Calculated properties

1. adsorbate-free Si(001)-(2x1), band of the antisymmetric P-H stretch of PH2 bonded to Ge (one mode per cell) at the reacting site after the step PH3(g) → PH2* + H* (at the two atoms of one dimer (bare Ge and bare Ge)), cell area 2.4 nm²: r2SCAN+rVV10 (remark: the product may have lower forms) harmonic wavenumber 2359 cm-1, anharmonic wavenumber (Morse estimate) 2266 cm-1, harmonic wavenumber with D in place of H 1695 cm-1
2. α-quartz SiO2 (space group P3221), B on Si's site next to S on O's site, charge 0, C1 symmetry, local vibrational mode: the 3rd highest of 4, in a phonon gap: HSE06 at r2SCAN's lattice (remark: its lab check passed, but had no case like this) harmonic wavenumber 950 cm-1